Computed values

Compound	Symmetry	Theory	ΔH<sub>mix</sub> relative to HfSnO<sub>4</sub> (C2/c) and HfPbO<sub>4</sub> (C2/c) [meV/atom]
monoclinic Hf<sub>2</sub>SnPbO<sub>8</sub>	C2	rev-vdW-DF2	6.788